Crystal, Space group, Case, Functional, Remark, Result
MnP-type platinum monogermanide(100) surface, Pnma, 8.7 Å slab, PBE+rVV10L, -, electronic DOS in a window of about ±0.2 eV centered on the Fermi energy 0.452 states/eV per atom
HfNbAlC, P-3m1, "point defect N(C) (next to 6 Hf), site fraction 1/8", PET-OMAD-S (machine-learned potential), -, substitution energy -2.09 eV
HgZnSeTe(11-20) surface, R3m, 6.5 Å slab, DFT (PBEsol), -, ionization potential (IP) 5.30 eV
ScInAlN3(11-20) surface, P3m1, 9.4 Å slab, DFT (PBE), -, ionization potential (IP) 4.17 eV
6H-silicon carbide, -, "point defect V(C)^{0} (site 3 of 3), 48-atom supercell, C-rich conditions", DFT (PBEsol), -, defect formation energy 3.85 eV
Ga6AlInN8, Cm, -, DFT-LDA, doubtful: it includes the strain energy of another functional's geometry, enthalpy of mixing ΔH_mix from the Cm end members Ga3AlN4 and Ga3InN4 5.444 meV per atom
YBi2O4Br, P4/mmm, "point defect Se(Br), site fraction 1/4", DFT (PBEsol), -, lattice constant a 3.855 Å; unit cell dimension c 9.014 Å; mean distance between the dopant and its 20 nearest neighbours 3.599 Å; relative change in mean atomic volume -1.326 %
aluminum nitride, -, "(11-20) surface slab, about 11 Å thick, with indium in place of the outermost aluminum", rSCAN, -, electron affinity χ 3.70 eV
orthorhombic SRO(001) surface, -, 11.1 Å slab, DFT (PBEsol), -, surface energy γ 1.26 J m⁻²
CaBe2Ge2, P4/nmm, -, DFT-LDA, -, electronic DOS in a window of about ±0.2 eV centered on the Fermi energy 0.159 states/eV per atom
ScNbS2Se2, P3m1, "point defect V(Sc)^{0}, 24-atom simulation cell, with respect to the elemental phases", PBE+D3(BJ), -, defect formation energy 5.46 eV
Li2NbVF6, R3, -, DFT (PBEsol), doubtful, E_form -2.22 eV atom⁻¹